DFT results

crystal & space group & functional & result \\
\hline
Cr$_{2}$AsN & #59 & r2SCAN & stiffness coefficient c$_{44}$ 134 GPa; stiffness coefficient c$_{55}$ 103 GPa; stiffness coefficient c$_{66}$ 106 GPa \\
rubidium copper zirconium telluride Rb$_{2}$Cu$_{2}$ZrTe$_{4}$ & #21 & r2SCAN+rVV10 & stiffness coefficient c$_{11}$ 56.4 GPa; stiffness coefficient c$_{12}$ 17.4 GPa; stiffness coefficient c$_{13}$ 16.0 GPa; stiffness coefficient c$_{22}$ 37.8 GPa; stiffness coefficient c$_{23}$ 17.5 GPa; stiffness coefficient c$_{33}$ 56.2 GPa \\